{"formula": "aqueous-phase scission of the silicon–nitrogen bond in Si(NH2)3-NHBH2 (a molecular model for SiBN) by the OH⁻ ion", "case": "3 further explicit waters, etchant at 1 mol/L, associative path", "xc": "PBE0-D3(BJ)/SMD//B3LYP-D4", "remark": "this method missed its lab check", "Gibbs energy of the reactant complex relative to the separated reactants (25 °C) [kJ/mol]": 25.6, "Gibbs energy of the first transition state relative to the separated reactants (Si-O forms and H transfer, 25 °C) [kJ/mol]": 67.2, "Gibbs energy of the intermediate relative to the separated reactants (adduct, 25 °C) [kJ/mol]": 30.1, "Gibbs energy of the second transition state relative to the separated reactants (Si-N breaks and H transfer, 25 °C) [kJ/mol]": 68.3, "Gibbs energy of the product complex relative to the separated reactants (25 °C) [kJ/mol]": -37.0}
{"formula": "the gas-phase ion-pair formation e⁻ + MePO3H2 → CH2P(O)(OH)2⁺ (rearranged) + H⁻ + e⁻", "case": "parent molecule: methylphosphonic acid", "xc": "B2GP-PLYP-D3(BJ)//ωB97X-D3(BJ)", "remark": "not checked against measurements", "thermochemical threshold energy at 0 K [eV]": 12.07}
{"formula": "gas-phase diatomic MoS dissociating to Mo + S", "xc": "CCSD(T)//ωB97X-D3(BJ)", "remark": "not checked against measurements", "bond dissociation energy at 0 K [eV]": 3.73}
{"formula": "m-hafnium(IV) oxide", "case": "substitutional Re on the Hf site, net spin 2 μB at charge +1 and 3 μB at charge 0", "xc": "DD-r2SCAN", "mass-weighted displacement ΔQ between the charge states (+1/0) [amu^½ Å]": 4.18, "largest displacement of an atom between the charge states (+1/0) [Å]": 0.39}
{"formula": "α-quartz SiO2(0001) with 9.7 geminal silanols per nm²", "case": "etch step (*O)2SiCl2 + HF(g) → (*O)SiCl2F + *OH (HF breaking the Si-O back bond), 1.44 nm² cell", "xc": "HSE06-D3(BJ)//r2SCAN+rVV10 with a ωB97M-V cluster correction", "remark": "r2SCAN+rVV10 missed its lab check on barriers", "activation barrier (from the adsorbed state) [eV]": 1.64, "transition-state energy (relative to the separated reactants) [eV]": 1.20, "reverse barrier [eV]": 1.09}
{"formula": "gaseous MoH2F⁺", "case": "rearranged, cation of: fluorodihydridomolybdenum", "xc": "ωB97M-V//ωB97X-D3(BJ)", "ground-state spin multiplicity": 5}
{"formula": "bare Pt(111)", "case": "reaction HfCp2Me2 → Hf(C5H5)2Me* + Me* (HfCp2Me2 = bis(cyclopentadienyl)dimethylhafnium), 1.07 nm² cell", "xc": "r2SCAN+rVV10", "remark": "this method missed its lab check on barriers; a lower path may exist; a lower, reacted state exists; its electronic state is in doubt", "activation barrier (from the adsorbed state) [eV]": 0.23}
{"formula": "amorphous ternary oxide containing gallium and zinc in a mole ratio of 2 to 1", "case": "O atom (neighbours Ga at 1.87 Å (which has 5 O), Zn at 1.87 Å (3 O), Zn at 1.93 Å (4 O)), defect-free, quenched sample 2", "xc": "r2SCAN ΔSCF", "remark": "not checked against measurements; a learned potential made the glass", "core-level O 1s binding-energy shift (relative to its element's mean in the defect-free film) [eV]": -0.50}